Simulation summary

r²SCAN+rVV10 predicts that ZrO₂ (polar orthorhombic Pca2₁) doped with Ba on 3.12% of the cation sublattice and charge-balanced by vacancies on 1.56% of O sites (clamped to the polar phase's (111) plane at -3% biaxial strain, in its own lowest orientation, one quasi-random Zr31BaO63 cell) has an effective coordination number around Ba of 6.8, an average first-shell bond length of Ba of 2.576 Å, an effective coordination number around Zr of 6.6, an average first-shell bond length of Zr of 2.123 Å, an effective coordination number around O of 3.3 and an average first-shell bond length of O of 2.123 Å.